Q: What does HSE06 give for P on Si's site next to a vacancy of Si in 4H-SiC (space group P63mc) (4H polytype, charge -1, spin 1, on the hexagonal site of Si and the quasi-cubic site of Si, about Cs symmetry, nucleus: C with 4 Si at 1.88 to 1.91 Å, 2.95 Å from the atom with the most spin, mean of 2 alike)?
A: The principal ¹³C hyperfine value (smallest in size) is 3.90 MHz, the principal ¹³C hyperfine value (middle in size) is 3.94 MHz, the principal ¹³C hyperfine value (largest in size) is 11.9 MHz and the core-polarization part of the isotropic ¹³C hyperfine coupling is -2.75 MHz.

Q: What does HSE06 give for interstitial C in C (space group Fd-3m) (charge +1, spin 1/2, about D2 symmetry, nucleus: C with 4 C at 1.52 to 1.54 Å, 4.64 Å from the atom with the most spin, mean of 4 alike)?
A: The principal ¹³C hyperfine value (smallest in size) is 2.72 MHz, the principal ¹³C hyperfine value (middle in size) is 2.77 MHz, the principal ¹³C hyperfine value (largest in size) is 4.14 MHz and the core-polarization part of the isotropic ¹³C hyperfine coupling is -0.34 MHz.